* α-gallium(III) nitride, beryllium-for-gallium substitution complexed with a gallium vacancy (BeGa–VGa), charge -2, spin 1, about C1 symmetry, nucleus: Ga with 4 N at 1.92 to 1.96 Å, 5.23 Å from the atom with the most spin: r²SCAN on HSE06 geometries C_Q(⁶⁹Ga) 12.3 MHz, ∫(ρ↑ − ρ↓) dV over the atom's Voronoi cell -0.007 electrons